{"formula": "orthorhombic diantimony tritelluride", "sg": "No. 43", "xc": "PET-OMat-S (machine-learned potential)", "remark": "doubtful: it relaxed to a cell whose proportions differ from the given one's by over 8%", "lowest optical phonon at the zone centre (negative if imaginary) [cm⁻¹]": 11.21}